Calculated properties

As measured, DyAs (Fm-3m) has a = 5.794 Å (NaCl type). We ran r2SCAN+rVV10 on B1 dysprosium monoarsenide and found that its unit cell dimension a is 5.778 angstrom.